DFT results

With DFT (r2SCAN), we obtain for PtNiSi [F-43m] an electronic density of states near the Fermi level (within about 0.2 eV) of 0.578 states/eV per atom and an average Fermi velocity of 7.079 10⁵ m/s. With DFT-PBE, we obtain for Sb [Fm-3m] an electronic density of states near the Fermi level (within about 0.2 eV) of 0.720 states/eV per atom and an average Fermi velocity of 13.46 10⁵ m/s. Calculations on Hf2TiCN2 [I4mm] (+1% biaxial strain in the (001) plane) with DFT-PBEsol yield an electronic density of states near the Fermi level (within about 0.2 eV) of 0.328 states/eV per atom, an E_strain of 4.350 meV/atom and an avg. in-plane stress (+ = tension) of 6.207 GPa. Calculations on hcp Hf (-0.75% biaxial strain in the (10-10) plane) with DFT (LDA) yield an electronic density of states near the Fermi level (within about 0.2 eV) of 0.812 states/eV per atom and an average Fermi velocity of 3.861 10⁵ m/s. With AM05, we obtain for CoNiAl2 [Pmm2] an electronic density of states near the Fermi level (within about 0.2 eV) of 0.637 states/eV per atom and an average Fermi velocity of 3.026 10⁵ m/s. With RPBE, we obtain for ZrMo3N4 [P2/m] an electronic density of states near the Fermi level (within about 0.2 eV) of 0.460 states/eV per atom. Calculations on Ti3MoRuCo [P4mm] (+0.5% biaxial strain in the (001) plane) with RPBE yield an electronic density of states near the Fermi level (within about 0.2 eV) of 0.764 states/eV per atom, a spin polarization near the Fermi level of -3.12 % and a highest spin magnetic moment among all atomic sites of 0.645 μB. Calculations on Pd6GeSi2 [P-6] (at 9 GPa) with DFT-PBEsol yield an electronic density of states near the Fermi level (within about 0.2 eV) of 0.220 states/eV per atom. Calculations on Zr3Nb3C4 [P3m1] (at 5 GPa) with DFT (r2SCAN) yield an electronic density of states near the Fermi level (within about 0.2 eV) of 0.434 states/eV per atom. Calculations on Mg2TlZn [F-43m] (on the lattice of Mg2TlAl) with DFT-PBE yield an electronic density of states near the Fermi level (within about 0.2 eV) of 0.482 states/eV per atom and an average Fermi velocity of 11.88 10⁵ m/s. Calculations on AlCu [R-3m] with DFT-PBEsol yield an electronic density of states near the Fermi level (within about 0.2 eV) of 0.332 states/eV per atom. With DFT (r2SCAN), we obtain for L12 TaIr3 an electronic density of states near the Fermi level (within about 0.2 eV) of 0.315 states/eV per atom, an average Fermi velocity of 6.536 10⁵ m/s, an isotropic shear modulus μ (Hill approximation) of 224.1 GPa, a Young's modulus E in the Hill approximation of 554.5 GPa, an elastic stiffness c11 of 576.4 GPa and an elastic stiffness c12 of 239.4 GPa.